Compound; System; Functional; Remark; Result
N vacancy with added O near the interface of Si₃N₄ on the polar faces of Al₀.₂₅Ga₀.₇₅N; 1.4 Å into the amorphous Si3N4 from interface 2, the N face, (000-1), of Al0.25Ga0.75N against Si3N4; TASK; "one site in one model; the same calculation in HSE06 missed its lab check"; transition level above valence band of Al0.25Ga0.75N (+1/-1) 2.87 eV
Al_Si near the SiO₂/Al₀.₂₅Ga₀.₇₅N polar-face interfaces; 1.7 Å into the amorphous SiO2 from interface 1, the metal face, (0001), of Al0.25Ga0.75N against SiO2, at a site bonded to 4 O; DFT-r2SCAN; "one site in one model; the same calculation in HSE06 missed its lab check"; transition level above valence band of Al0.25Ga0.75N (0/-1) 0.48 eV